- Ru(0001), with a quarter layer of O in hcp hollows (2×2), surface Ru atom (bonded to H and 9 Ru, and to Si of the adsorbate; 1.2 Å below the adsorbate-free surface's top heavy atom) beside intact adsorbed SiH2(NEt2)2, coverage 0.57 per nm²: PBEsol ΔSCF on r2SCAN+rVV10 geometries (remark: its lab check passed, but had no case like this; partly dissociated, with a bond stretched by over 18%; at best metastable, as a reacted form is lower; a bond of the surface opens) BE(Ru 3d5/2) relative to the Fermi edge with single-line experimental calibration 279.78 eV, Ru 3d5/2 CLS relative to the substrate component -0.22 eV